DFT-r2SCAN gives P at the Si position (P<sub>Si</sub>) (site 1 of 3) in ordered Sn<sub>0.125</sub>Si<sub>0.875</sub>C in Fmm2, orthorhombic (1 in every 14 substituted) a unit-cell parameter a of 6.278 Å, a unit-cell parameter b of 12.54 Å, a c-axis length of 8.821 Å, a ⟨d⟩ from the doped site to its 4 NNs of 1.822 Å and a relative variation of the volume per atom of -0.731 %.